First-principles data

Within vdW-DF3-opt2, the (100) Ti<sub>7</sub>Rh surface [Immm] (7.7 Å thick layer) is found to have a near-Fermi-level density of states (DOS, window half-width ≈ 0.2 eV) of 1.522 states/eV per atom.
the (110) Ti<sub>4</sub>RuAg surface [P4/mmm] (4.2 Å thick layer) was studied in r2SCAN, where its near-Fermi-level density of states (DOS, window half-width ≈ 0.2 eV) equals 1.341 states/eV per atom.
Within r2SCAN, the (001) Pt<sub>6</sub>Ni<sub>5</sub>P surface [Immm] (11.5 Å thick layer) is found to have a near-Fermi-level density of states (DOS, window half-width ≈ 0.2 eV) of 0.975 states/eV per atom, a spin polarisation of the electronic states near the Fermi level of -53.78 % and a largest single-site spin moment (m<sub>max</sub>) of 1.059 Bohr magnetons.
AuCu<sub>2</sub>Zn [I-4m2] was studied in r²SCAN+rVV10, where its near-Fermi-level density of states (DOS, window half-width ≈ 0.2 eV) equals 0.278 states/eV per atom and its Fermi velocity averaged over the Fermi surface equals 11.68 10⁵ m/s.
Within HSE06, a (110) slab of ZrAg<sub>4</sub> (film thickness ~14 Å, {210}-oriented with respect to the parent cubic axes, Au in place of the outermost Ag) is found to have a near-Fermi-level density of states (DOS, window half-width ≈ 0.2 eV) of 0.295 states/eV per atom.
Within PBEsol, a (10-11) slab of SrZn<sub>2</sub> (t ≈ 14 Å, outermost Sr atoms replaced with Ba) is found to have a near-Fermi-level density of states (DOS, window half-width ≈ 0.2 eV) of 0.953 states/eV per atom.
Within r2SCAN, the (100) AgCuAl surface [I4mm] (6.3 Å thick layer) is found to have a near-Fermi-level density of states (DOS, window half-width ≈ 0.2 eV) of 0.383 states/eV per atom.
Within rev-vdW-DF2, the (001) Hf<sub>2</sub>Ta<sub>2</sub>C<sub>3</sub> surface [C2/m] (5.3 Å thick layer) is found to have a near-Fermi-level density of states (DOS, window half-width ≈ 0.2 eV) of 0.666 states/eV per atom.
Within r²SCAN+SOC, the (11-20) Sr<sub>2</sub>AuAl surface [R3m] (6.7 Å thick layer) is found to have a near-Fermi-level density of states (DOS, window half-width ≈ 0.2 eV) of 0.862 states/eV per atom.
Within r²SCAN+SOC, the (11-20) surface of BaRh2Zn [R-3m] (11.1 Å film) is found to have a near-Fermi-level density of states (DOS, window half-width ≈ 0.2 eV) of 0.844 states/eV per atom.
the (10-11) beta-Ta<sub>2</sub>N surface (10.0 Å thick layer) was studied in r²SCAN+SOC, where its near-Fermi-level density of states (DOS, window half-width ≈ 0.2 eV) equals 0.539 states/eV per atom.
Within r²SCAN+D3(BJ), the (010) surface of AgIn5 [Cmmm] (6.5 Å film) is found to have a near-Fermi-level density of states (DOS, window half-width ≈ 0.2 eV) of 0.660 states/eV per atom.
Hf<sub>3</sub>Ru<sub>2</sub>Ni [P4/mmm] was studied in PBEsol, where its near-Fermi-level density of states (DOS, window half-width ≈ 0.2 eV) equals 0.680 states/eV per atom, its G<sub>VRH</sub> equals 78.09 GPa, its Hill Young's modulus E<sub>H</sub> equals 206.4 GPa, its elastic constant C<sub>11</sub> equals 327.1 GPa, its elastic constant C<sub>12</sub> equals 127.2 GPa and its elastic constant C<sub>13</sub> equals 140.4 GPa.
A (110) film of Hf4C3N (about 11 Å thick ({100} on the underlying cubic axes), with Si for the outermost C) was studied in rev-vdW-DF2, where its near-Fermi-level density of states (DOS, window half-width ≈ 0.2 eV) equals 0.267 states/eV per atom.
MgEr<sub>2</sub> [I4/mmm] was studied in PBEsol (remark: doubtful), where its near-Fermi-level density of states (DOS, window half-width ≈ 0.2 eV) equals 11.59 states/eV per atom and its spin polarisation of the electronic states near the Fermi level equals -93.00 %.
Within PBEsol, the (100) ScPd<sub>4</sub>Au surface [Cmmm] (4.0 Å thick layer) is found to have a near-Fermi-level density of states (DOS, window half-width ≈ 0.2 eV) of 0.456 states/eV per atom.
Within HSE06, the (110) surface of BaCaAu2 [Fm-3m] (8.0 Å film) (remark: doubtful) is found to have a near-Fermi-level density of states (DOS, window half-width ≈ 0.2 eV) of 0.568 states/eV per atom.
The (10-10) surface of MoPt5 [P-62m] (16.6 Å film) was studied in PBEsol, where its near-Fermi-level density of states (DOS, window half-width ≈ 0.2 eV) equals 1.138 states/eV per atom.
Within r2SCAN, the (100) Zr<sub>2</sub>Ge surface [I4/mmm] (7.8 Å thick layer) is found to have a near-Fermi-level density of states (DOS, window half-width ≈ 0.2 eV) of 1.141 states/eV per atom.
A (110) film of Zr2Al3 (about 9 Å thick ({210} on the underlying cubic axes), with Zn for the outermost Al) was studied in PBEsol, where its near-Fermi-level density of states (DOS, window half-width ≈ 0.2 eV) equals 0.782 states/eV per atom.
Within HSE06, the (11-20) surface of TiCoAl2 [R-3m] (4.1 Å film) is found to have a near-Fermi-level density of states (DOS, window half-width ≈ 0.2 eV) of 0.378 states/eV per atom, a spin polarisation of the electronic states near the Fermi level of -14.90 % and a largest single-site spin moment (m<sub>max</sub>) of 1.884 Bohr magnetons.
Within PBEsol, the (11-20) C40 NbSi<sub>2</sub> surface [P6<sub>4</sub>22] (8.7 Å thick layer) is found to have a near-Fermi-level density of states (DOS, window half-width ≈ 0.2 eV) of 0.349 states/eV per atom.
the (10-10) Ru<sub>3</sub>Co surface [P6<sub>3</sub>/mmc] (9.1 Å thick layer) was studied in PBEsol, where its near-Fermi-level density of states (DOS, window half-width ≈ 0.2 eV) equals 1.460 states/eV per atom, its spin polarisation of the electronic states near the Fermi level equals 0.07 % and its largest single-site spin moment (m<sub>max</sub>) equals 0.927 Bohr magnetons.
MnGeTe3 [R-3] was studied in r²SCAN+rVV10, where its near-Fermi-level density of states (DOS, window half-width ≈ 0.2 eV) equals 0.368 states/eV per atom, its spin polarisation of the electronic states near the Fermi level equals 99.79 % and its largest single-site spin moment (m<sub>max</sub>) equals 4.239 Bohr magnetons.